formula, symmetry, system, theory, remark, result
CuGa₅O₈, F4̄3m, -, r2SCAN, -, density of states N(E) averaged over approximately EF ± 0.4 eV 0.460 states/eV per atom; spin polarization ratio near the Fermi energy -14.81 %; maximum site-projected spin moment 0.080 μ_B
FePd₄Ni₃, C2/m, "neutral Fe-on-Ni antisite defect (FeNi) (next to 4 Ni and 8 Pd), calculated in a cell of 32 atoms", r2SCAN, -, density of states N(E) averaged over approximately EF ± 0.4 eV 0.891 states/eV per atom; spin polarization ratio near the Fermi energy -65.97 %; total spin moment per cell 30.06 μ_B; maximum site-projected spin moment 3.345 μ_B
Ta₂Nb₅, I4/mmm, "neutral vacant Nb site (VNb) (site 3 of 3), calculated in a cell of 35 atoms", r2SCAN+SOC, -, density of states N(E) averaged over approximately EF ± 0.4 eV 1.312 states/eV per atom
Co₂Pt₂Ni₃, R3m, "substitutional Cu impurity at the Ni site (CuNi) (site 2 of 3), 16.7% Cu doping", PBEsol, -, density of states N(E) averaged over approximately EF ± 0.4 eV 1.142 states/eV per atom; spin polarization ratio near the Fermi energy -62.02 %; maximum site-projected spin moment 1.868 μ_B
Ta₃Mo, Pmma, "neutral vacant Ta site (VTa) (site 1 of 3), calculated in a cell of 32 atoms", r2SCAN+SOC, -, density of states N(E) averaged over approximately EF ± 0.4 eV 1.018 states/eV per atom
La₄PdNi, P4/mcc, -, HSE03, -, density of states N(E) averaged over approximately EF ± 0.4 eV 0.974 states/eV per atom
TiAl₃N₄, I4/mmm, -, TPSS, -, density of states N(E) averaged over approximately EF ± 0.4 eV 0.268 states/eV per atom
Cu₂IrBr₆, R3̄, -, LDA, -, density of states N(E) averaged over approximately EF ± 0.4 eV 0.879 states/eV per atom; spin polarization ratio near the Fermi energy -17.58 %; maximum site-projected spin moment 0.200 μ_B
Y₄SbBi₃, P2/c, -, PBEsol, -, density of states N(E) averaged over approximately EF ± 0.4 eV 0.164 states/eV per atom
Sc4SnBiN2, P-6m2, -, MS-B86bl, -, density of states N(E) averaged over approximately EF ± 0.4 eV 0.439 states/eV per atom
Sc₂NiAl₈, P4/mmm, "neutral interstitial Ni (Niᵢ), calculated in a cell of 44 atoms", LDA, -, density of states N(E) averaged over approximately EF ± 0.4 eV 0.352 states/eV per atom
MgAg₅Zn, P4/mmm, -, PBEsol, -, density of states N(E) averaged over approximately EF ± 0.4 eV 0.311 states/eV per atom
marcasite-type ruthenium dinitride, -, "substitutional Cd impurity at the Ru site (CdRu), sublattice concentration 1/8", HSE06, -, density of states N(E) averaged over approximately EF ± 0.4 eV 0.158 states/eV per atom
Zr₃Ti₃Ir₂, R32, -, rSCAN, -, density of states N(E) averaged over approximately EF ± 0.4 eV 1.153 states/eV per atom
MgLa₂InN, P4/mmm, -, r2SCAN, -, density of states N(E) averaged over approximately EF ± 0.4 eV 0.351 states/eV per atom
Co₇Pd, P6̄m2, "neutral vacant Co site (VCo) (site 1 of 3), calculated in a cell of 24 atoms", HSE06, "doubtful: the run may have ended in a false, metastable or unconverged electronic or spin state", density of states N(E) averaged over approximately EF ± 0.4 eV 0.302 states/eV per atom; spin polarization ratio near the Fermi energy -34.57 %; total spin moment per cell 40.76 μ_B; maximum site-projected spin moment 2.195 μ_B
Ti2NbZn, P4/mmm, -, HSE06, -, density of states N(E) averaged over approximately EF ± 0.4 eV 0.707 states/eV per atom
Ta₃Mo₂Cr₃N₄, P4mm, "neutral vacant Ta site (VTa) (site 3 of 3), calculated in a cell of 48 atoms", MS-B86bl, doubtful, density of states N(E) averaged over approximately EF ± 0.4 eV 0.367 states/eV per atom; spin polarization ratio near the Fermi energy -5.90 %; total spin moment per cell 7.646 μ_B; maximum site-projected spin moment 2.315 μ_B
Ba2AgGa4Ge3, P-4m2, "neutral Ga interstitial, 30-atom cell", LDA, -, density of states N(E) averaged over approximately EF ± 0.4 eV 0.343 states/eV per atom
Ta₃W₂Mo₃, R3̄m, "neutral W-on-Mo antisite defect (WMo), calculated in a cell of 32 atoms", HSE06, -, density of states N(E) averaged over approximately EF ± 0.4 eV 0.473 states/eV per atom
gamma-titanium monoaluminide, -, "substitutional Ag impurity at the Ti site (AgTi), sublattice concentration 1/16", optB88-vdW, -, density of states N(E) averaged over approximately EF ± 0.4 eV 0.856 states/eV per atom
Sc3Cu2Al7, C2/m, "Sn substituting for Al (6-fold site), 1 in 21", PBEsol, -, density of states N(E) averaged over approximately EF ± 0.4 eV 0.401 states/eV per atom
A15 Cr₃Ir, -, -, rev-vdW-DF2, -, density of states N(E) averaged over approximately EF ± 0.4 eV 1.397 states/eV per atom
TaVN, P3m1, -, rev-vdW-DF2, -, density of states N(E) averaged over approximately EF ± 0.4 eV 0.529 states/eV per atom
LaPt3B, P4mm, "Au substituting for Pt (9-fold site), 5.56% Au", OFR2, -, density of states N(E) averaged over approximately EF ± 0.4 eV 0.291 states/eV per atom
Pd₉Ag₂Sn, P4/mmm, "substitutional Cd impurity at the Sn site (CdSn), sublattice concentration 1/4", WC, -, density of states N(E) averaged over approximately EF ± 0.4 eV 0.889 states/eV per atom
KTlAu2Te2, P-3m1, -, r2SCAN, -, density of states N(E) averaged over approximately EF ± 0.4 eV 0.054 states/eV per atom
ZrTiAg8, C2/m, -, HSE06, -, density of states N(E) averaged over approximately EF ± 0.4 eV 0.410 states/eV per atom; Hill-averaged shear modulus GH 32.46 GPa; Hill-averaged Young's modulus 87.79 GPa; max. Γ phonon freq. (computed cell) 212.8 cm^-1; alloy formation enthalpy from the Immm parent compounds ZrAg₄ and TiAg₄ 0.041 meV atom⁻¹; Hill-averaged Poisson ratio 0.352
HfZrAuAg, P4mm, "neutral Zr-on-Hf antisite defect (ZrHf), calculated in a cell of 32 atoms", OFR2, -, density of states N(E) averaged over approximately EF ± 0.4 eV 0.523 states/eV per atom
Ni₂SnSb, Pbcm, -, r2SCAN+rVV10, -, density of states N(E) averaged over approximately EF ± 0.4 eV 0.471 states/eV per atom
Sc₂ZrS₃, P6₃/mmc, "substitutional Hf impurity at the Zr site (HfZr), sublattice concentration 1/6", r2SCAN+SOC, -, density of states N(E) averaged over approximately EF ± 0.4 eV 0.429 states/eV per atom
V₂Rh₉Al, P4/mmm, -, r2SCAN, -, density of states N(E) averaged over approximately EF ± 0.4 eV 0.756 states/eV per atom